At the DFT-r2SCAN level, As on Ge's site next to interstitial O in diamond-cubic Ge (Fd-3m) (at the measured lattice, charge +1) shows a Bader charge of one Ge atom 3.7 Å from the defect center (lower value of the 2 types at that distance) of 0.02 e, a partial charge q from Bader analysis of one Ge atom 3.7 Å away from the defect center, the higher in signed value of 2 types there of 0.11 e, a Bader effective charge of an individual Ge atom at a distance of 3.9 Å from the defect center of 0.02 e, a Bader effective charge of an individual Ge atom at a distance of 4.0 Å from the defect center of -0.01 e, a Bader effective charge of an individual Ge atom at a distance of 4.3 Å from the defect center of 0.00 e and a Bader effective charge of an individual Ge atom at a distance of 4.7 Å from the defect center of 0.00 e.